the transition state of the gas-phase protolysis NiH(tmeda)Cl + H2 → NiH2(tmeda) + HCl (singlet path; tmeda: tetramethylethylenediamine) was studied in ωB97X-D3(BJ), where its imaginary-mode wavenumber (magnitude) equals 462 cm^-1, its bond length d_Ni–H of the additional bond between the two reacting species equals 1.74 Å, its Mayer bond index of the additional Ni–H bond joining the two reactants equals 0.19 and its Hirshfeld fragment charge (first reactant) equals 0.00 e.
gaseous Ti(CH3CH2O)Br3 was studied in ωB97X-D3(BJ), where its dipole moment equals 4.11 D.